First-principles data

* gas-phase proton-transfer reaction PtF$_{6}$ + N$_{2}$H$_{4}$ → Pt(NH$_{2}$NH)F$_{5}$ + HF: ωB97X-D3(BJ) (remark: a species has a lower, rearranged form) Pt-N bond length in the first product (bond formed by the reaction) 2.01 angstrom, MBO of the newly formed Pt–N bond in product 1 0.68, q$_{Hirshfeld}$(Pt) in product 1 0.88 e